Computed values

Al(C2H5)2(dmap) adsorbed on Al-terminated NiAl(100) (dmap: 1-dimethylamino-2-propoxide) was studied in rev-vdW-DF2 (remark: this method missed its lab check on binding energies), where its harmonic ΔG_ads at 200 °C, 10 Pa equals -0.78 eV, its harmonic ΔG_ads at 300 °C, 10 Pa equals -0.47 eV and its harmonic ΔG_ads at 400 °C, 10 Pa equals -0.16 eV.